## alpha-tellurium(IV) oxide, potassium at the tellurium position (KTe)
r²SCAN results
distance from the K atom to its nearest neighbour, O (charge +1): 2.51 Å
displacement of the K atom from the lattice site (charge +1): 0.58 Å
distance from the K atom to its nearest neighbour, O (charge -1): 2.50 Å
displacement of the K atom from the lattice site (charge -1): 0.64 Å
distance from the K atom to its nearest neighbour, O (charge -3): 2.53 Å
displacement of the K atom from the lattice site (charge -3): 0.63 Å